DFT-PBEsol run on rock-salt scandium nitride(001), 20.3 Å thick film finished: DOS near EF (about ±0.2 eV) = 0.018 states/eV per atom
DFT-PBEsol run on tetragonal AlCuNi(110) (I4mm), 8.2 Å thick film finished: DOS near EF (about ±0.2 eV) = 0.474 states/eV per atom
optB88-vdW run on orthorhombic NbWO4(010) (Cmmm), 3.5 Å thick film finished: DOS near EF (about ±0.2 eV) = 0.514 states/eV per atom
DFT-PBEsol run on trigonal Ta2HfC3(10-10) (P-3m1), 5.5 Å thick film finished: DOS near EF (about ±0.2 eV) = 0.551 states/eV per atom
DFT (r2SCAN) run on fluorite-type cobalt disilicide(111) (Fm-3m), 6.2 Å thick film finished: DOS near EF (about ±0.2 eV) = 0.555 states/eV per atom
DFT (LDA) run on SnPt, (10-10) thin film, thickness ~7 Å, Ge replacing the outermost Sn atoms finished: DOS near EF (about ±0.2 eV) = 0.445 states/eV per atom
DFT-PBE run on cubic OsMnVZr(110) (F-43m), 4.4 Å thick film (remark: doubtful) finished: DOS near EF (about ±0.2 eV) = 1.399 states/eV per atom
WC run on manganese antimonide (MnSb), (10-10) thin film, ≈10-Å-thick layer finished: DOS near EF (about ±0.2 eV) = 0.638 states/eV per atom, spin polarisation of the electronic states near the Fermi level = 8.01 %, maximum atom-resolved spin moment = 3.213 μB
PBE+D3(BJ) run on monoclinic VMo2S4Se2 (Cm), atomically thin sheet, 1 monolayer finished: DOS near EF (about ±0.2 eV) = 0.514 states/eV per atom
DFT (r2SCAN) run on Pt4Pd (C2/m), (100) surface, 12.0 Å film finished: DOS near EF (about ±0.2 eV) = 1.660 states/eV per atom
DFT (r2SCAN) run on orthorhombic MnLaSi2(001) (Cmcm), 8.1 Å thick film finished: DOS near EF (about ±0.2 eV) = 0.516 states/eV per atom, spin polarisation of the electronic states near the Fermi level = -20.38 %, maximum atom-resolved spin moment = 3.469 μB
DFT-PBE run on L12 Cu3Au(111), 6.4 Å thick film (remark: doubtful) finished: DOS near EF (about ±0.2 eV) = 0.389 states/eV per atom
rev-vdW-DF2 run on theta-tantalum nitride (P-6m2) finished: DOS near EF (about ±0.2 eV) = 0.031 states/eV per atom
DFT-PBEsol run on Ta2W2CN3 (P3m1), (11-20) surface, 4.4 Å film finished: DOS near EF (about ±0.2 eV) = 0.720 states/eV per atom
DFT-PBE run on CaCdPb (P-62m), (10-10) surface, 20.0 Å film finished: DOS near EF (about ±0.2 eV) = 0.295 states/eV per atom
optB88-vdW run on hexagonal NbTa2C3(10-11) (P-62m), 5.0 Å thick film (remark: doubtful) finished: DOS near EF (about ±0.2 eV) = 0.107 states/eV per atom
DFT-PBE run on tetragonal Co2SrAs2 (I4/mmm) finished: DOS near EF (about ±0.2 eV) = 0.681 states/eV per atom, spin polarisation of the electronic states near the Fermi level = 27.01 %, maximum atom-resolved spin moment = 0.526 μB
r²SCAN+rVV10 run on CaPd2P2 (I4/mmm) finished: DOS near EF (about ±0.2 eV) = 0.343 states/eV per atom
DFT-PBEsol run on bcc indium(001), 17.2 Å thick film finished: DOS near EF (about ±0.2 eV) = 0.483 states/eV per atom
BLYP run on monoclinic ScBN2(100) (C2/m), 10.1 Å thick film finished: DOS near EF (about ±0.2 eV) = 0.154 states/eV per atom
DFT (r2SCAN) run on VSe2 (P-3m1), sheet, 2 layers (remark: not the ground state) finished: DOS near EF (about ±0.2 eV) = 0.432 states/eV per atom, spin polarisation of the electronic states near the Fermi level = 43.62 %, maximum atom-resolved spin moment = 1.183 μB
DFT-PBE run on δ′-Ti2N (I41/amd), (110) surface, 7.3 Å film finished: DOS near EF (about ±0.2 eV) = 0.881 states/eV per atom
DFT (LDA) run on Fe2SSe (P4mm), sheet, 2 layers (remark: doubtful) finished: DOS near EF (about ±0.2 eV) = 0.626 states/eV per atom
DFT-PBEsol run on alpha-iron finished: DOS near EF (about ±0.2 eV) = 0.951 states/eV per atom, average Fermi velocity = 4.142 10⁵ m/s, spin polarisation of the electronic states near the Fermi level = 44.73 %, maximum atom-resolved spin moment = 2.111 μB; vs measured: ordered moment = 2.2 μB (for Fe, polarized neutron diffraction)
DFT (r2SCAN) run on trigonal Mo2W(10-10) (P-3m1), 11.5 Å thick film finished: DOS near EF (about ±0.2 eV) = 0.625 states/eV per atom
DFT (LDA) run on hexagonal close-packed titanium(0001), 6.9 Å thick film finished: DOS near EF (about ±0.2 eV) = 1.969 states/eV per atom
DFT (r2SCAN) run on palladium diarsenide (PdAs2), (001) thin film, thickness ~9 Å, Sb replacing the outermost As atoms finished: DOS near EF (about ±0.2 eV) = 0.368 states/eV per atom
DFT-PBEsol run on trigonal Mg2Au3 (P-3m1) finished: DOS near EF (about ±0.2 eV) = 0.342 states/eV per atom
DFT-PBE run on orthorhombic IrTiO4(010) (Cmmm), 6.5 Å thick film finished: DOS near EF (about ±0.2 eV) = 0.651 states/eV per atom
WC run on C54 titanium disilicide finished: DOS near EF (about ±0.2 eV) = 0.362 states/eV per atom
rev-vdW-DF2 run on NbTi (Cmmm) finished: DOS near EF (about ±0.2 eV) = 1.665 states/eV per atom, average Fermi velocity = 3.682 10⁵ m/s
DFT (r2SCAN) run on cubic Au3Cr (Pm-3m) finished: DOS near EF (about ±0.2 eV) = 0.322 states/eV per atom, average Fermi velocity = 6.446 10⁵ m/s, spin polarisation of the electronic states near the Fermi level = -14.85 %, maximum atom-resolved spin moment = 3.999 μB